Calculated properties

Compound	Space group	Case	measured	Method	Remark	χ (semilocal DFT) [eV]	Ionization potential (semilocal DFT) [eV]
Na2MnF8	Pnma	(001) surface	-	r2SCAN+rVV10	the crystal distorts in a learned potential	8.11	8.82
InSbO3	R-3	(0001) surface	-	r2SCAN+rVV10	-	3.55	4.60
CsZnScSe3	Cmcm	(010) slab	-	r2SCAN+rVV10	about 2.0 eV more on a face of like energy	0.74	2.72
Ba2ZnGe2O7	P-421m	(101) surface	-	r2SCAN+rVV10	about 1.2 eV more on a face of like energy	2.07	5.79
cubic gallium arsenide	-	(110) slab	electron affinity = 4.07 eV (single crystal, (110) face, photoelectric threshold minus gap), ionisation energy = 5.47 eV (single crystal, (110) face, cleaved surface, photoelectric yield spectra)	r2SCAN+rVV10	-	4.37	5.16
tin tungstate (SnWO4)	Pnna	(010) slab	-	r2SCAN+rVV10	-	3.79	5.16
AgZn3GaS5	P1	(021) slab	-	r2SCAN+rVV10	a learned potential puts a cut that couldn't be used 0.08 J/m² lower	4.01	6.19
SrPb2(BO3)2	P-3	(0001) slab	-	r2SCAN+rVV10	-	1.62	5.15
IrSbS	Pca21	(010) surface	-	r2SCAN+rVV10	-	4.65	5.90
KLiTe	P4/nmm	(001) slab	-	r2SCAN+rVV10	-	-0.21	3.19
skippenite (Bi2TeSe2)	-	(0001) slab	-	r2SCAN+rVV10	-	4.62	5.47
TbCrTeO6	P-31c	(10-12) slab	-	r2SCAN+rVV10	about 0.9 eV less on a face of like energy; 4f levels left out	3.58	6.32